Compound  Space group  System  Functional  Remark  Result  experimental value
rhombohedral AlBN₂  R3m  +1% biaxial strain parallel to (0001)  PET-MAD-S 1.6 (machine-learned potential)  -  average lattice thermal conductivity at 300 K 20.94 W m⁻¹ K⁻¹; in-plane (⊥ c) lattice thermal conductivity at 300 K 14.69 W m⁻¹ K⁻¹; c-axis lattice thermal conductivity at 300 K 33.43 W m⁻¹ K⁻¹; Tr(κL)/3 at 300 K with zero isotopic mass variance 21.11 W m⁻¹ K⁻¹  -
tetragonal Na₂ZnO₂  I4/mmm  -  DFT (LDA)  without LO-TO splitting  highest optical phonon frequency at Γ 781 1/cm  -
cubic MgIrAgAl  F4̄3m  -  DFT-PBEsol  -  bulk modulus 143 GPa  -
rhombohedral Cs₂Sn₂O₃  R3̄m  -  DFT (LDA)  -  electron band mass 0.24 m_e  -
tetragonal DyIrSi₃  I4mm  under uniaxial strain of +2% in the [100] direction  DFT-PBEsol  -  unit cell dimension c 9.736 angstrom; D_calc 8.609 g cm⁻³; average distance from each atom to its closest neighbor 2.481 angstrom; shortest Ir–neighbor distance in the first coordination shell 2.318 angstrom; longest center-to-vertex distance in the Ir coordination polyhedron 2.367 angstrom; ⟨ε⊥⟩ -0.506 %  -
triclinic GaPSSe₃  P1  +1% biaxial strain parallel to (001)  DFT-PBEsol  -  lowest optical-branch frequency at the BZ center (negative for an imaginary mode) 52.81 1/cm; orientationally averaged electronic relative permittivity εr,∞ 7.316; n_avg (long-wavelength limit, mean over directions) 2.705  -
tetragonal In₃SbTe₂  I4/mmm  -  DFT (r2SCAN)  -  near-Fermi-level density of states (DOS, window half-width ≈ 0.2 eV) 0.323 states/eV per atom  -
tetragonal LaTi₂Zn  P4/mmm  -  DFT-PBEsol  -  formation energy per atom 0.09 eV atom⁻¹  -
cubic MnFePtGa  F4̄3m  -  DFT-PBEsol  -  bulk modulus 214 GPa  -
Ta8MnMo  P-1  at 2.5 GPa  DFT-PBEsol  -  lowest optical-branch frequency at the BZ center (negative for an imaginary mode) 110.0 1/cm  -
orthorhombic CuAl  Amm2  -  DFT-PBEsol  -  formation energy per atom -0.03 eV atom⁻¹  CuAl (η2, C2/m): formation enthalpy = -39.9 kJ/mol
rhombohedral MoCuAl₄  R3̄m  -  DFT (r2SCAN)  -  theoretical VBM–CBM gap 0.00 eV  -